α-PbF2 (Pnma) by LDA → electron effective mass 0.88 electron masses
TaWCu6 (P4/mmm) by PBEsol → volume 13 Å³ per atom
HgZn₂PAs (#99) by PBE (remark: doubtful) → mean distance to the nearest neighbour 2.559 Å, lattice constant a 3.977 Å, lattice constant c 7.082 Å, mean distance from the Hg site to its 9 nearest neighbours 3.207 Å
SnSiO₄ (#5) by MACE-MPA-0+D3(BJ) (machine-learned potential) → formation energy -2.2 eV per atom
Mo₆Fe₄Co₂B (#227) by PBE → volume 12 Å³ per atom
WIrO₄ (#65), -1.6% uniaxial strain along [010] by LDA → longest distance from Ir to its first shell of neighbours 1.999 Å, mean transverse strain 0.369 %
β-Si3N4 (P63/m) by HSEsol → computed band gap 5.6 eV; vs expt.: Si3N4 (amorphous): band gap = 5.0 eV (298 K)
TaNbCN (#174) by r2SCAN → formation energy -0.8 eV per atom
Sc₈YInN₁₀ (#2) by HSE06 → computed smallest direct gap 1.949 eV
Ba₂FeNbO₆ (barium iron niobate) (#38) by SevenNet-0 (machine-learned potential) → shear modulus (Hill average) 63.25 GPa, Young's modulus (Hill average) 161.4 GPa, Poisson's ratio (Hill average) 0.276, longitudinal speed of sound in a polycrystal 5.774 km/s, transverse speed of sound in a polycrystal 3.210 km/s, elastic Debye temperature 441.1 K
FeNi₃B₂ (#42), +1.5% biaxial strain in the (100) plane by PBEsol → computed band gap 0.0 eV
AlP (aluminum phosphide) (#205) by PBEsol → hole mass (harmonic mean over directions) 0.302 m_e, shear modulus (Hill average) 49.70 GPa, Young's modulus (Hill average) 124.9 GPa, elastic constant C11 148.6 GPa, elastic constant C12 54.18 GPa